Cd1 Cu2 Se2 Si1 Te2 (space group Fmm2, orthorhombic) was studied in r2SCAN with spin–orbit coupling (remark: The undoped crystal's own electrons and holes change the coefficient by 10 μV/K or more up to 10¹⁸ per cm³ at 600 K and up to 10¹⁹ at 900 K, and the second set's often at heavier doping and lower temperature too. Those values, of which some even have their sign reversed, hang on the gap, and on giving electrons and holes the same relaxation time. r2SCAN usually makes a gap too narrow. HSE06 gives these bands a gap of 1.08 eV), where its undoped carriers of each sign (300 K) equals 1.8e+14 per cm³, its undoped carriers of each sign (600 K) equals 1.3e+17 per cm³ and its undoped carriers of each sign (900 K) equals 1.8e+18 per cm³.

Ag1 In1 S4 Sn1 (space group Imma, orthorhombic) was studied in HSE06 with spin–orbit coupling, where its undoped carriers of each sign (900 K) equals 1.2e+16 per cm³.

ordered Cd0.5Zn0.5O (space group Pmn2_1, orthorhombic) was studied in HSE06 with spin–orbit coupling, where its undoped carriers of each sign (900 K) equals 7.7e+15 per cm³.

Within HSE06 with spin–orbit coupling, Hf2TiS6 (space group C2/m) is found to have a undoped carriers of each sign (600 K) of 9.4e+14 per cm³ and a undoped carriers of each sign (900 K) of 1.1e+17 per cm³.